DFT results

Sigma-3 (7 7 -11)/(-5 -5 13)[1-10] asymmetric tilt grain boundary in face-centered cubic Cu; PBEsol (remark: the same calculation in r2SCAN missed its lab check; a lower structure may exist); grain boundary energy 0.672 J/m^2